We ran ωB97X-D3(BJ) on the gas-phase oxidative addition RuH2(PF3)3 + SiH4 → RuH3(SiH3)(PF3)3 and found that its Hirshfeld charge of Ru in the first reactant is 0.06 e, its Si–H interatomic distance for the bond undergoing reaction in the second reactant is 1.48 Å, its second-reactant Mayer bond order for the Si–H bond that undergoes reaction is 0.96 and its charge on the silicon centre in the second reactant by Hirshfeld partitioning is 0.29 e.